Formula, Symmetry, Case, Functional, Remark, Result
tetragonal SrTiO3, I4/mcm, "Cd on Ti's site, net spin 0 μB at charge 0 and 1 μB at charge -1", r2SCAN meta-GGA, one charge is never the lowest (negative U); depends on the cell's size; may include a distortion of the host itself; this method missed its lab check, E(0/-1) - E_VBM 0.24 eV; E_CBM - E(0/-1) 2.06 eV
α-quartz GeO2, P3_121, "P_Ge-N_O, ground-state structure at each charge state q", r2SCAN meta-GGA, the pair may not be bound; not checked against measurements, "E(+1/0) - E_VBM 1.19 eV; dε(+1/0)/dP, referenced to the VBM 7 meV/GPa; pressure coefficient of EC − ε(+1/0) 34 meV/GPa"
luzonite Ga0.75Al0.25As, -, "Cd_Ga center, chemically ordered alloy", HSE06 + a hydrogenic model with r2SCAN's band mass, not checked against measurements, E(0/-1) - E_VBM 0.04 eV; E_CBM - E(0/-1) 1.63 eV
Lu on W's site in free-standing monolayer 2H-WSe2, -, -, HSE06 hybrid DFT, such values missed their lab check, E(-1/-2) - E_VBM 1.79 eV; E_CBM - E(-1/-2) 0.29 eV; absolute (-1/-2) transition level (vacuum level = 0) -3.69 eV